Within HSE, a neutral vacant Sr site in SnPt3Sr2 (R-3m) (24-atom host supercell) is found to have a density of states within about 0.4 eV of the Fermi level of 0.341 states/eV per atom. Within DFT-LDA, iridium monoboride(100) (Cmcm) (10.1 Å thin film) is found to have a density of states within about 0.2 eV of the Fermi level of 0.299 states/eV per atom. CuRh5 (P4/mmm) was studied in PET-OMat-S (machine-learned potential), where its volume equals 13.7 Å³ per atom. A neutral Cu vacancy in Ti2Rh3Cu (P-3m1) (36-atom cell) was studied in GGA-PBEsol, where its density of states within about 0.4 eV of the Fermi level equals 0.436 states/eV per atom. A neutral vacant Sr site in Ga3Co2Sr (Cmcm) (24-atom host supercell) was studied in r²SCAN+rVV10, where its density of states within about 0.4 eV of the Fermi level equals 0.667 states/eV per atom. Within r²SCAN, Ge3SiC4(010) (Cm) (13.0 Å thin film) (remark: doubtful: it includes the strain energy of another functional's geometry) is found to have a surface energy of 0.91 J/m². The (100) surface of Y5SiSe4 (I4/m) (13.6 Å film) was studied in MS1 (remark: doubtful: it includes the strain energy of another functional's geometry), where its surface energy equals 0.92 J/m². Neutral interstitial As in SrAs (Immm) (32-atom supercell, Sr-rich conditions) was studied in TPSS (remark: doubtful: it includes the strain energy of another functional's geometry), where its formation energy equals 2.05 eV. Cu3MnTe4 (P-43m) was studied in PBEsol+SOC, where its density of states within about 0.4 eV of the Fermi level equals 0.549 states/eV per atom, its largest spin moment on one atom equals 2.918 μB and its largest orbital moment on one atom, in size equals 0.090 μB. Within mBEEF, AlInTe3(100) (P2_1/c) (12.4 Å thin film) is found to have a calculated band gap of 1.31 eV. Within r²SCAN, the (001) surface plane of mcbirneyite (copper(II) orthovanadate) (6.1 Å thin film) is found to have an electron affinity of 6.31 eV. Within GGA-PBEsol, V2Mo2Al3 (R-3m) is found to have an elastic constant C33 of 298.8 GPa, an elastic constant C44 of 62.56 GPa, a Poisson's ratio (Hill average) of 0.351, a longitudinal speed of sound in a polycrystal of 6.487 km/s, a transverse speed of sound in a polycrystal of 3.110 km/s and an elastic Debye temperature of 429.5 K. Nb7TaP8 (Cmm2) was studied in GGA-PBEsol, where its formation energy equals -1.10 eV per atom. NaPoSe2(101) (I4_1/amd) (10.7 Å thin film) was studied in DFT-LDA (remark: doubtful: it includes the strain energy of another functional's geometry), where its surface energy equals 0.35 J/m². A sheet of Ga4Se3S (C2/m) (3 layers) was studied in HISS+SOC (remark: doubtful), where its electron affinity equals 3.57 eV. Within HSE03, Li substituting for Pd in MgPtPd2 (P4/mmm) (1 in 16) is found to have a density of states within about 0.4 eV of the Fermi level of 0.568 states/eV per atom. Sn substituting for Si in beta-ZrSi (Cmcm) (1 in 12) was studied in optB88-vdW (remark: doubtful: it includes the strain energy of another functional's geometry), where its substitution energy equals 1.45 eV. Within GGA-PBEsol, a neutral Ga-on-Al antisite in Ga2AlAs3 (P21) (72-atom cell, from the pure elements) is found to have a formation energy of 0.23 eV. Within HSE, a slab cut parallel to the (110) plane of TiZrMg2 (ca. 8 Å thick, outermost magnesium exchanged for lithium) is found to have a spin polarisation near the Fermi level of 8.05 % and a largest spin moment on one atom of 1.158 μB. GaHg2CsSe4(001) (I222) (13.7 Å thin film) was studied in HSE, where its mean distance to the nearest neighbour equals 2.607 Å, its distance between the film's outermost nuclei equals 12.71 Å and its shortest distance between two atoms equals 2.431 Å. Within MS0, a neutral Ag-on-As antisite (site 2 of 2) in Ba8AgAs5 (I-4) (28-atom cell) is found to have a net spin moment of the cell of 1.999 μB and a largest spin moment on one atom of 0.034 μB. Within EAM (force field), μ-Ni7Ta6(10-11) (8.2 Å thin film) is found to have a surface energy of 2.35 J/m². Within PET-OMat-S (machine-learned potential), Ni12Sn3Bi (P4/mmm) is found to have a shear modulus (Hill average) of 67.10 GPa, a Young's modulus (Hill average) of 176.3 GPa, an elastic constant C11 of 228.3 GPa, an elastic constant C12 of 123.6 GPa, an elastic constant C13 of 123.1 GPa and an elastic constant C33 of 226.3 GPa. HgCd2SSe2(11-20) (P3m1) (8.5 Å thin film) was studied in vdW-DF-cx, where its ionization energy equals 5.69 eV. Within HSE, YbHCl (P4/nmm) is found to have a bulk modulus of 42 GPa. A N-on-O substitution (next to 4 Er) in erbium stannate (Fd-3m) (sublattice concentration 1/28) was studied in HSE, where its calculated widest gap near the Fermi level equals 3.294 eV, its calculated gap between filled and empty levels equals 0.000 eV, its net spin moment of the cell equals 25 μB and its largest spin moment on one atom equals 2.971 μB. Within HSE, CuRu3Ta2Ti2(11-20) (R3m) (8.7 Å thin film) is found to have a calculated band gap of 0.00 eV. Within r²SCAN, a Mo-on-Ti substitution in Al3Ni2Ru2Ti (Cm) (sublattice concentration 1/4) is found to have a substitution energy of 2.30 eV. Within PET-OMat-S (machine-learned potential), a Pt-on-Al substitution in wurtzite aluminum nitride (P6_3mc) (sublattice concentration 1/36) is found to have a substitution energy of 7.69 eV. Within GGA-PBEsol, ZnHgTe2 (Cm) is found to have a lattice constant a of 7.678 Å, a lattice constant b of 4.441 Å, a lattice constant c of 14.68 Å, a density of 6.914 g/cm³, a mean distance to the nearest neighbour of 2.701 Å and a mean distance from Zn to its 4 nearest neighbours of 2.674 Å. Ti3FeRu5Si3 (Imm2) was studied in r²SCAN+rVV10, where its energy of mixing from TiFe2Si and TiRu2Si in the Fm-3m structure equals 19.14 meV/atom. Within HSE12s, a neutral vacant Sr site (site 1 of 2) in Fe2ZrSr3O9 (P-3m1) (45-atom host supercell) is found to have a net spin moment of the cell of 22 μB and a largest spin moment on one atom of 3.759 μB.